DFT results

When germanium replacing silicon in TiSiN₂O (Cc) (1 in every 6 substituted) is calculated with DFT-r2SCAN, the theoretical widest gap near the Fermi level is 2.863 eV and the theoretical gap between filled and empty levels is 2.863 eV.
We ran DFT-r2SCAN on a neutral hydrogen interstitial in PdSeS (P2₁/c) (24-atom cell, chemical potentials of the pure elements) (remark: doubtful: it includes the strain energy of another functional's geometry) and found that its formation energy is 0.6 eV.
When the Ti₂HfCN₂ (110) surface (I4/mmm) (8.8 Å thick film) is calculated with DFT-PBEsol, the work function is 3.1 eV.
We ran PBE+D3(BJ) on a two-dimensional (2D) nanosheet of In₂SeS (P6₃mc) (2-layer-thick film) (remark: doubtful) and found that its ionization energy is 6.1 eV.
Measurements on SnTe (Fm-3m) find an electron affinity of 4.2 eV (8e+20 carriers per cm³, from Al-Al2O3-SnTe junction, tunnelling). When the rock-salt SnTe (001) surface (15.7 Å thick film) is calculated with revPBE, the electron affinity is 3.6 eV.
We ran DFT (LDA) on a neutral sulfur antisite on the selenium site (site 3 of 3) in W₄S₅Se₃ (P1) (24-atom cell, chemical potentials of the pure elements) (remark: doubtful: it includes the strain energy of another functional's geometry) and found that its formation energy is -0.6 eV.
We ran GFN1-xTB (tight binding) on scandium replacing titanium in 1T-TiS₂ (P-3m1) (11.1% Sc doping, +3% biaxial strain in the (0001) plane) (remark: doubtful: it relaxed to a cell whose proportions differ from the given one's by over 8%) and found that its density of states within about 0.4 eV of the Fermi level is 0.546 states/eV per atom.
We ran DFT-PBE on PdAu (R-3m) (biaxial ε∥ = +1% in (0001) ∥ {111}_cubic) (remark: doubtful) and found that its density of states within about 0.4 eV of the Fermi level is 0.623 states/eV per atom.
We ran DFT-r2SCAN on a neutral missing scandium atom in ScInN₂ (P4/mmm) (32-atom cell, chemical potentials of the pure elements) (remark: doubtful) and found that its formation energy is 9.5 eV.
We ran DFT-PBE on the (110) surface of AlSb (F-43m) (10.9 Å film) (remark: doubtful: it includes the strain energy of another functional's geometry) and found that its surface energy is 0.6 J/m².
We ran optB88-vdW on a two-dimensional (2D) nanosheet of WAsBr (P6₃mc) (thickness 1 layer) (remark: doubtful) and found that its ionization energy is 5.9 eV.
When a two-dimensional (2D) nanosheet of CoSO (P3m1) (3-layer-thick film) is calculated with PBE+D3(BJ), the density of states within about 0.2 eV of the Fermi level is 0.893 states/eV per atom, the spin polarisation near the Fermi level is -15.86 % and the largest spin moment on one atom is 0.682 μB.
When the (100) surface of orthorhombic YMnO3 (Pnma) (8.4 Å film) is calculated with DFT-PBEsol, the mean distance to the nearest neighbour is 1.962 Å, the distance between the film's outermost nuclei is 7.295 Å and the shortest distance between two atoms is 1.842 Å.
When Ta₂MoCN₂ (Amm2) is calculated with DFT-PBEsol, the density of states within about 0.2 eV of the Fermi level is 0.181 states/eV per atom, the shear modulus (Hill average) is 184.5 GPa, the Young's modulus (Hill average) is 465.5 GPa, the Poisson's ratio (Hill average) is 0.261, the longitudinal speed of sound in a polycrystal is 6.815 km/s and the transverse speed of sound in a polycrystal is 3.873 km/s.
When the polar orthorhombic ZrO₂ (100) surface (13.3 Å thick film) is calculated with DFT-PBE, the mean distance to the nearest neighbour is 2.030 Å, the distance between the film's outermost nuclei is 12.83 Å and the shortest distance between two atoms is 1.994 Å.
We ran DFT-PBE on Zn substituting for Al in In2AlP2As (P3m1) (under +1.5% of biaxial strain in the (0001) plane (on the ordered crystal's own axes), 1 in 4) (remark: doubtful) and found that its net spin moment of the cell is 0.349 μB and its largest spin moment on one atom is 0.026 μB.